Simulation summary

Compound & Symmetry & Theory & Elastic stiffness constant C$_{33}$ [GPa] & Elastic stiffness constant C$_{44}$ [GPa] & Voigt-Reuss-Hill Poisson ratio ν$_{VRH}$ & Polycrystalline longitudinal elastic wave velocity v$_l$ [km s⁻¹] & Transverse elastic wave velocity in the polycrystal [km s⁻¹] & Elastic Debye temperature θ$_D$ [K] \\
\hline
HfSeH$_2$ & R3m, rhombohedral & DFT (LDA) & 284.5 & 60.92 & 0.231 & 4.956 & 2.930 & 430.4 \\
TaV2N3 & P4/mmm & DFT (r2SCAN) & 504.5 & 67.04 & 0.349 & 7.120 & 3.428 & 516.3 \\
NiCaGeSi$_2$ & I4mm, tetragonal & DFT (PBEsol) & 175.0 & 58.81 & 0.284 & 6.005 & 3.298 & 431.1 \\
GaZr$_3$ & P6$_3$/mmc, hexagonal & DFT (PBEsol) & 187.1 & 49.84 & 0.329 & 4.796 & 2.420 & 298.0 \\